{"compound": "a 4-atom Ru cluster on bare GaN(10-10)", "system": "lowest form found, unreacted with the surface", "method": "HSE06+D3(BJ)//r2SCAN+rVV10", "remark": "the same calculation in r2SCAN+rVV10 missed its lab check; a larger cell may hold a lower, longer shape; its magnetic state differs between methods", "cohesive energy per atom of the adsorbed cluster, including its bonding to the surface, vs. free atoms (positive = bound) [eV]": 3.84, "fragmentation energy into adsorbed clusters of 2 and 2 atoms [eV]": 0.71}